{"formula": "SnPSe", "sg": "Pnna, orthorhombic", "case": "(001) in-plane biaxial strain of -1%", "xc": "r²SCAN+rVV10", "d_max from Sn to its first coordination shell [angstrom]": 2.568, "lattice strain perpendicular to the (001) planes [%]": 1.184}